DFT results

Crystal; Case; Method; Remark; Initial-state ΔBE(O 1s) vs. the O mean in the defect-free film [eV]; Defect-induced initial-state shift in the O 1s binding energy of the same atom [eV]
low-density amorphous structure of InGaZnO4 at 4.75 grams per cubic centimetre; "O atom (bonded to 1 In, 1 Ga and 2 Zn; 3.18 Å from the defect) at an O vacancy holding one H (charge -1; as H on metal; the missing O was bonded to 1 In, 1 Ga and 2 Zn; nearest metals Zn at 1.7 Å, Ga at 2.0 Å, Zn at 2.3 Å, In at 2.5 Å and Zn at 3.2 Å)"; r2SCAN; "not checked against measurements; a learned potential made the glass; it may ionize in a larger cell; metals trap two of the electrons, and in HSE06 such forms are almost never as stable as charge +1; without the cell's charged background, about 0.2 eV higher per unit of positive charge; with the core hole its sign may differ"; -0.12; -0.45